{"formula": "InKO2", "sg": "P-3m1, trigonal", "xc": "MS2", "formation energy [eV/atom]": -1.67}
{"formula": "VNbTaN3", "sg": "P-6, hexagonal", "xc": "DFT-PBEsol", "formation energy [eV/atom]": -1.24}
{"formula": "VHfTaC3", "sg": "Imm2", "xc": "MS-B86bl", "formation energy [eV/atom]": -0.63}
{"formula": "InAu2Ag2La", "sg": "Imm2, orthorhombic", "xc": "DFT-r2SCAN", "formation energy [eV/atom]": -0.44}
{"formula": "In2LiPd", "sg": "Fm-3m, cubic", "xc": "RPA@r2SCAN", "formation energy [eV/atom]": -0.51}
{"formula": "WMg3As3", "sg": "Cmcm, orthorhombic", "xc": "DFT-PBEsol", "formation energy [eV/atom]": -0.05}
{"formula": "ZnCdBe2O4", "sg": "P3m1, trigonal", "xc": "DFT-HSE06", "remark": "doubtful: it includes the strain energy of another functional's geometry", "formation energy [eV/atom]": -1.80}
{"formula": "TiZrHfTe5S", "sg": "P1, triclinic", "xc": "r2SCAN+D3(BJ)", "formation energy [eV/atom]": -1.08}
{"formula": "InGaAlP3", "sg": "P3m1", "xc": "DFT-r2SCAN", "formation energy [eV/atom]": -0.51}
{"formula": "ZrInAgTe3", "sg": "P2_1/m, monoclinic", "xc": "PET-MAD-S 1.6 (machine-learned potential)", "formation energy [eV/atom]": -0.64}
{"formula": "AuAs", "sg": "P2_1/m, monoclinic", "xc": "DFT-HSE06", "remark": "doubtful: it includes the strain energy of another functional's geometry", "formation energy [eV/atom]": 0.22}
{"formula": "ordered Sr0.25Ca0.75S", "sg": "Cmmm, orthorhombic", "xc": "BEEF-vdW", "formation energy [eV/atom]": -2.27}
{"formula": "ordered TiSe1.25Te0.75", "sg": "P3m1, trigonal", "xc": "rVV10", "formation energy [eV/atom]": -0.79}
{"formula": "AgCu5", "sg": "F-43m, cubic", "xc": "DFT-HSE06", "formation energy [eV/atom]": 0.11}
{"formula": "CsNa2Au3", "sg": "P4/mmm", "xc": "PET-OMat-S (machine-learned potential)", "formation energy [eV/atom]": -0.27}
{"formula": "NiLa2", "sg": "I4/mcm, tetragonal", "xc": "vdW-DF-cx", "formation energy [eV/atom]": -0.10}